First-principles data

* Co3NiSi8 (space group Pmmm), +4.5% uniaxial strain along [100], other dimensions held: PBE (remark: doubtful) energy relative to the unstrained structure 21.77 meV per atom
* BaSrPb$_{2}$O$_{6}$ (space group Fm$\bar{3}$m, #225): PBEsol B$_{0}$ 120 GPa
* Ca2NiH4 (space group Cmmm): PBEsol theoretical density 2.837 g/cc, average distance from each atom to its closest neighbor 1.824 Å, lattice parameter a 6.848 Å, lattice constant b 7.004 Å, c-axis lattice parameter 6.975 Å, avg. NN distance at the Ca site (8 neighbors) 2.454 Å
* SrTi$_{2}$GeO$_{6}$ (space group P4/mmm, #123): HSE06 calculated smallest direct gap 3.648 eV
* HfTiCl$_{6}$ (space group P312, #149), P = 3 GPa: PBE+D3(BJ) mean atomic volume 21.3 Å³/atom
* KIn2CSb (space group P4mm): PBE mean atomic volume 29.3 Å³/atom
* Ga$_{4}$N$_{3}$As (space group Amm2, #38), P = 1.5 GPa: RPBE electronic density of states near the Fermi level (within about 0.2 eV) 0.071 states/eV per atom
* CsCuO (space group I4/mmm, #139): r2SCAN CBM effective mass 0.39 m0
* TiMoTe$_{4}$ (space group P$\bar{6}$m2, #187), +3% shear, axes [11$\bar{2}$0] and [0001]: LDA electronic density of states near the Fermi level (within about 0.2 eV) 0.359 states/eV per atom, energy relative to the unstrained structure 1.331 meV per atom, shearing stress 0.551 GPa
* HfZrN$_{2}$ (space group P$\bar{6}$m2, #187), ε_[1$\bar{1}$00] = +0.5%, uniaxial: PBE calculated VBM–CBM gap 0.00 eV
* Zn$_{6}$TeS$_{2}$Se$_{3}$ (space group C2, #5): Stillinger-Weber (force field) mean atomic volume 22.8 Å³/atom
* zinc-blende aluminum phosphide: PBE lattice parameter a 5.506 Å, theoretical density 2.307 g/cc, average distance from each atom to its closest neighbor 2.384 Å [measured: a = 5.451 Å (300 K), density = 2.4 g/cm³ (cubic, 300 K)]
* TlScSSe (space group R3m, #160): PBEsol theoretical density 6.346 g/cc, average distance from each atom to its closest neighbor 2.758 Å, lattice parameter a 3.817 Å, c-axis lattice parameter 22.42 Å, avg. NN distance at the Sc site (6 neighbors) 2.642 Å
* Ta$_{2}$Nb$_{2}$CN$_{3}$ (space group I4/mmm, #139), under biaxial strain of +3% in the (001) plane: r2SCAN mean atomic volume 11.4 Å³/atom
* AuInTe2 (space group I4/mcm): LDA electronic density of states near the Fermi level (within about 0.4 eV) 0.578 states/eV per atom
* wurtzite boron phosphide: PBEsol lowest Γ-point phonon frequency excluding acoustic modes (imaginary reported as negative) 209.7 cm^-1, average electronic part of the relative permittivity 9.261 [measured: BP (zinc-blende, F-43m): electronic permittivity = 8.2]